Calculations on gaseous Mg(OH)(acac)⁺ (doublet, cation of: (acetylacetonato)(hydroxo)magnesium) with ωB97X-D3(BJ) yield a shortest central atom–ligand distance d(Mg–O) of 1.736 Å, a longest Mg–O distance from the central atom to a ligand of 2.005 Å, a smallest angle between two Mg–O bonds at the same Mg atom of 86 ° and a largest ∠O–Mg–O of 137 °.